{"compound": "aqueous hydrolysis of the silicon model compound SiH₂(SiH₃)-SiH₃ at the Si-Si bond", "system": "in neat water with 6 additional explicit waters, direct route without adduct formation", "method": "ωB97M-V/SMD//B3LYP-D4", "remark": "this method missed its lab check", "free energy of the pre-reaction complex with respect to the isolated reactants at 25 °C [kJ mol⁻¹]": 22.5, "G(TS1) − G(separated reactants), Si-O forms, Si-Si breaks, 2 H transfers, 25 °C [kJ mol⁻¹]": 119.4, "intermediate free energy referenced to the free reactants (bond broken, entering group bonded to the centre, 25 °C) [kJ mol⁻¹]": 115.0, "ΔG of the product complex vs. separated reactants (25 °C) [kJ mol⁻¹]": -40.6}
{"compound": "the aqueous cleavage of the Si-O bond of Si(OH)3-OSO2OH (a cluster model of SiO2 in sulfuric acid) by OH⁻ with N(CH3)4⁺", "system": "3 further explicit waters, etchant at 1 mol/L, its parts already together, associative path", "method": "ωB97M-V/SMD//B3LYP-D4", "remark": "this method missed its lab check", "free energy of the pre-reaction complex with respect to the isolated reactants at 25 °C [kJ mol⁻¹]": -142.4, "Gibbs free energy change at 25 °C from the separated reactants to transition state 1 (Si-O bond-forming step) [kJ mol⁻¹]": -104.8, "Gibbs free energy change for forming the intermediate adduct from the separated reactants at 25 °C [kJ mol⁻¹]": -113.2, "ΔG of the product complex vs. separated reactants (25 °C) [kJ mol⁻¹]": -149.8}
{"compound": "cleavage of the Si–N bond of the silicon nitride cluster model Si(NH₂)₃-NH₂ by HF in aqueous solution", "system": "no additional explicit waters, 1 M etchant, associative pathway", "method": "ωB97M-V/C-PCM//B3LYP-D4", "remark": "this method missed its lab check", "free energy of the pre-reaction complex with respect to the isolated reactants at 25 °C [kJ mol⁻¹]": -17.1, "G(TS1) − G(separated reactants) for Si–F bond formation with H transfer at 25 °C [kJ mol⁻¹]": 17.9, "Gibbs free energy change for forming the intermediate adduct from the separated reactants at 25 °C [kJ mol⁻¹]": -61.9, "Gibbs free energy of TS2 (Si–N bond cleavage) relative to the separated reactants at 25 °C [kJ mol⁻¹]": -53.0, "ΔG of the product complex vs. separated reactants (25 °C) [kJ mol⁻¹]": -77.0}
{"compound": "the aqueous cleavage of the Si-N bond of SiF3-N(CH3)SiH3 (a cluster model of SiCN) by water (helped by H3PO4)", "system": "3 further explicit waters, etchant at 1 mol/L, associative path", "method": "LC-ωPBE-D3(BJ)/SMD//B3LYP-D4", "remark": "this method missed its lab check", "free energy of the pre-reaction complex with respect to the isolated reactants at 25 °C [kJ mol⁻¹]": 25.2, "Gibbs free energy change at 25 °C from the separated reactants to transition state 1 (Si-O bond-forming step) [kJ mol⁻¹]": 32.9, "Gibbs free energy of the first intermediate (adduct) relative to the separated reactants at 25 °C [kJ mol⁻¹]": 8.4, "G_rel of the 2nd TS (2 H transfers, T = 25 °C, zero at isolated reactants) [kJ mol⁻¹]": 28.2, "G_rel of intermediate 2 (adduct, 25 °C, reference: reactants at infinite separation) [kJ mol⁻¹]": -22.9, "ΔG‡ for Si-O bond formation via TS3 measured from the separated reactants at 25 °C [kJ mol⁻¹]": -0.8}
{"compound": "neutral In–As bond hydrolysis in In(OH)₂(H₂O)–AsH₂ (InAs cluster model) in water", "system": "hydrolytic cleavage in neat water with 4 additional explicit waters", "method": "ωB97M-V/C-PCM//B3LYP-D4", "remark": "this method missed its lab check; includes the metal's uptake of water; the metal may hold too few waters", "free energy of the pre-reaction complex with respect to the isolated reactants at 25 °C [kJ mol⁻¹]": -19.3, "relative Gibbs free energy of transition state 1 (H transfer, 25 °C, separated reactants = 0) [kJ mol⁻¹]": 100.2, "G_rel of the intermediate (bond retained, no new ligand but H₂O on the metal, T = 25 °C, isolated reactants as zero) [kJ mol⁻¹]": 42.0, "ΔG of the product complex vs. separated reactants (25 °C) [kJ mol⁻¹]": 45.0}
{"compound": "aqueous cleavage of the Si-Si bond of Si(OH)3-SiH2PH2 (a cluster model of phosphorus-doped silicon) by F⁻", "system": "3 extra explicit H2O, [etchant] = 1 M, associative pathway", "method": "r²SCAN-D4/SMD//B3LYP-D4", "remark": "this method missed its lab check", "free energy of the pre-reaction complex with respect to the isolated reactants at 25 °C [kJ mol⁻¹]": 3.4, "Gibbs free energy change at 25 °C from the separated reactants to transition state 1 (Si-F bond-forming step) [kJ mol⁻¹]": 34.0, "Gibbs free energy change for forming the intermediate adduct from the separated reactants at 25 °C [kJ mol⁻¹]": 27.4, "G_TS2 − ΣG(isolated reactants) at 25 °C (cleavage of the Si–Si bond and transfer of H) [kJ mol⁻¹]": 45.2, "ΔG of the product complex vs. separated reactants (25 °C) [kJ mol⁻¹]": -81.2}
{"compound": "Si–H bond cleavage in SiH₂(OH)-H by OH⁻ in aqueous solution", "system": "3 extra explicit H2O, [etchant] = 1 M, associative pathway", "method": "PBE0-D3(BJ)/SMD//B3LYP-D4", "remark": "this method missed its lab check", "free energy of the pre-reaction complex with respect to the isolated reactants at 25 °C [kJ mol⁻¹]": -12.5, "G(TS1) − G(separated reactants) for Si–O bond formation with H transfer at 25 °C [kJ mol⁻¹]": 43.2, "Gibbs free energy of the first intermediate (adduct) relative to the separated reactants at 25 °C [kJ mol⁻¹]": 16.7, "Gibbs free energy of TS2 (Si–H bond cleavage) relative to the separated reactants at 25 °C [kJ mol⁻¹]": 43.4, "Gibbs free energy change at 25 °C from the separated reactants to the second intermediate, with the bond broken and a new group bonded to the central atom [kJ mol⁻¹]": 10.8, "free energy of the H-transfer transition state TS3 relative to the isolated reactants at 25 °C [kJ mol⁻¹]": 11.0}
{"compound": "aqueous oxidation of the Si-Ge bond of Si(OH)2-Ge on an edge of a ten-atom cage cut from silicon and capped with H, as on a (100) face, with Si elsewhere (a cluster model of SiGe) by peracetic acid", "system": "3 additional explicit water molecules, 1 M etchant, stepwise oxidation", "method": "ωB97M-V/SMD//B3LYP-D4", "remark": "this method missed its lab check", "free energy of the pre-reaction complex with respect to the isolated reactants at 25 °C [kJ mol⁻¹]": 8.6, "G(TS1) − G(separated reactants) for Si–O bond formation with H transfer at 25 °C [kJ mol⁻¹]": 67.2, "Gibbs free energy change for forming the intermediate adduct from the separated reactants at 25 °C [kJ mol⁻¹]": 64.5, "relative Gibbs energy of TS2 at 25 °C (forming Ge–O, breaking Si–Ge and O–O, separated reactants = 0) [kJ mol⁻¹]": 70.7, "ΔG of the product complex vs. separated reactants (25 °C) [kJ mol⁻¹]": -439.6}